Simulation summary

Formula	System	Functional	Remark	Shortest P–Si interatomic distance [Å]	Shortest P–Ti interatomic distance [Å]	Bader charge on the phosphorus solute [e]	Dilation normal to the GB plane relative to the clean GB [Å]
P-for-Si substitution at the (011) twin boundary of C54-TiSi<sub>2</sub>	0.88 nm⁻² solute, setting a < b < c	r2SCAN meta-GGA	the solute's site lies off the boundary plane	2.46	2.50	-1.19	-0.01